{"compound": "KF", "space_group": "Fm-3m", "method": "PBE+SOC", "mean electron mass [m_e]": 0.54}
{"compound": "SnSiGeO6", "space_group": "P1", "method": "PBEsol", "mean electron mass [m_e]": 0.46}
{"compound": "LaYGa2O6", "space_group": "No. 123", "method": "RPBE", "mean electron mass [m_e]": 0.62}
{"compound": "WSO6", "space_group": "No. 99", "method": "PBE", "remark": "doubtful", "mean electron mass [m_e]": 0.57}
{"compound": "NaI", "space_group": "No. 225", "method": "PBE", "mean electron mass [m_e]": 0.29}
{"compound": "alpha-Bi2SeO5", "space_group": "Aem2", "system": "-1.5% biaxial strain in the (100) plane", "method": "LDA", "remark": "doubtful", "mean electron mass [m_e]": 0.70}
{"compound": "BaAlBO3F2", "space_group": "No. 190", "method": "PBEsol", "mean electron mass [m_e]": 0.45}
{"compound": "C", "space_group": "Fd-3m", "method": "r2SCAN", "mean electron mass [m_e]": 0.38, "expt.": "electron mass = 0.386 m_e (diamond, single crystal, conductivity, time-resolved cyclotron resonance)"}